Simulation summary

## Ca3GaO in Pm-3m, cubic, (001) in-plane biaxial strain of +0.8%
HSEsol results
remark: doubtful
lowest ω_opt(Γ) (< 0 if imaginary): 109.3 cm⁻¹

## Cs2NaHgF6 in Fm-3m, cubic, under 4 GPa
SevenNet-l3i5 (machine-learned potential) results
volume: 17.2 Å³/atom